Computed values

We ran GGA-PBEsol on the ordered Ta2Ge0.5Si0.5(101) surface [P4/mcc] (3.9 Å film) and found that its E_surf is 2.46 J/m^2.
We ran SevenNet-l3i5 (machine-learned potential) on the RhAgCs2F6(110) surface [Fm-3m] (6.2 Å film) and found that its E_surf is 0.25 J/m^2.
We ran GGA-PBEsol on the GaTi2(001) surface [Cmcm] (4.5 Å film) and found that its E_surf is 1.99 J/m^2.
When the (001) surface of Nb2B3 [Cmcm] (4.7 Å film) is calculated with HSE06 hybrid DFT (remark: doubtful: it includes the strain energy of another functional's geometry), the E_surf is 3.44 J/m^2.
We ran PET-OMat-S (machine-learned potential) on the (11-20) surface of Ta2NbWC2 [P3m1] (4.6 Å film) and found that its E_surf is 3.16 J/m^2.
When the GaInAg2Ca4(11-20) surface [R-3m] (13.0 Å film) is calculated with GGA-PBEsol, the E_surf is 0.73 J/m^2.
When the Sn2Cu(111) surface [Fm-3m] (14.8 Å film) is calculated with PET-OMat-S (machine-learned potential), the E_surf is 0.45 J/m^2.
When the Ga3Nb5(101) surface [I4/mcm] (11.3 Å film) is calculated with r2SCAN+SOC (remark: doubtful: it includes the strain energy of another functional's geometry), the E_surf is 2.26 J/m^2.